Crystal & Symmetry & Functional & Average volume per atom [Å^3/atom] \\
\hline
cubic Ba$_{2}$Si$_{3}$O$_{6}$(TeO$_{3}$)$_{2}$ & P2$_{1}$3, No. 198 & DFT (r2SCAN) & 14.5 \\
CdCl2-type CdBr2 & R-3m & r2SCAN+rVV10 & 28.8 \\